First-principles data

At the r2SCAN level, MnPd4Pt (space group Cmmm) shows a bulk modulus B of 183 GPa.